Simulation summary

According to DFT-r2SCAN, fluorine trapped by the niobium vacancy in Nb$_2$N [P$\bar{3}$1m, trigonal] (fluorine with 3 Nb and 3 N in its coordination shell) has a minimum F-Nb distance of 2.12 Å, a minimum F-N distance of 2.52 Å and an off-center displacement of F from the vacancy at the nearest ideal Nb site of 1.24 Å.